Simulation summary

Crystal  Symmetry  System  Theory  Remark  Surface energy [J/m²]
(112̄)-oriented monoclinic Nd₂GaAlO₆ surface  #14  -  r²SCAN  -  1.4
(110)-oriented CsCl-type MgAu surface  -  -  r²SCAN  -  0.9
(201̄)-oriented monoclinic LaTa₂O₆ surface  #12  -  r2SCAN+rVV10  -  1.0
(010)-oriented orthorhombic KHg₂InS₄ surface  #23  -  r²SCAN  -  0.2
(110)-oriented pyrochlore Pb₂Os₂O₇ surface  -  -  r²SCAN  -  0.8
(100)-oriented monoclinic Mg₃Ni₂ surface  #11  no spin  r²SCAN  -  0.8
Mg3ZnO4  Pm-3m  (310) surface  r2SCAN+rVV10  -  1.7
AgCuSiSe3  Cc  (111) surface  r²SCAN  -  0.3
(110)-oriented orthorhombic Tm₂BeO₄ surface  #62  -  r²SCAN  -  1.3
(31̄2̄4)-oriented rhombohedral SrLa₇Zr₆N₁₄ surface  #148  -  r²SCAN  -  0.8
(001)-oriented tetragonal GeS₂ surface  #137  -  r2SCAN+rVV10  -  0.1
(112̄0)-oriented hexagonal CaAl₂O₄ surface  -  -  r²SCAN  -  1.6
(100)-oriented orthorhombic PtRuP₈F₂₄ surface  #35  -  r2SCAN+rVV10  -  0.1
Cd4Ta3SbO14  R-3m  (02-21) surface  r²SCAN  may be polar  1.6
(111)-oriented monoclinic Au₂AsP₂ surface  #12  -  r²SCAN  -  0.7
(112̄1)-oriented langasite-type Sr₃Ga₂Ge₄O₁₄ surface  -  -  PBEsol  may be polar  1.1
(101)-oriented tetragonal BaCuSeF surface  #129  -  r²SCAN  -  0.5
(0001)-oriented hexagonal Li₂Hf₃N₄ surface  #186  -  r²SCAN  -  0.3
(100)-oriented monoclinic Mg₉Zn₂GaSe₁₂ surface  #8  -  r²SCAN  -  0.5
(101)-oriented tetragonal Mg₂HfSn₂Se₈ surface  #78  -  r2SCAN+rVV10  perhaps lowered by a distortion  0.5
(010)-oriented orthorhombic CsZnScTe₃ surface  #63  -  r²SCAN  -  0.2
(001)-oriented monoclinic AgIr(SO₄)₂ surface  #12  -  r²SCAN  may be polar  0.8
(100)-oriented monoclinic Si₁₅C₁₆P surface  #6  -  r²SCAN  -  2.1
PtSbP  P213  (201) surface  r²SCAN  -  1.4
SrAl2ThO6  P4/mmm  (112) surface  r²SCAN  -  1.7
(011)-oriented monoclinic Ba₂SrAs₂ surface  #14  -  r2SCAN+rVV10  -  0.6
(134̄)-oriented monoclinic Na₃Ti₁₄N₁₈ surface  #12  -  r²SCAN  -  1.1
(010)-oriented orthorhombic TaB surface  #63  -  PBEsol  -  3.6
(011̄2)-oriented rhombohedral HfNi₃Cu₂ surface  #160  no spin  r²SCAN  -  2.2
(0001)-oriented hexagonal KGd₂H₂Se₂ surface  #194  -  r²SCAN  -  0.5
X2-Sc2SiO5  C2/c  (110) surface  r²SCAN  -  1.2
LaW4B4  P42/n  (130) surface  r²SCAN  -  2.2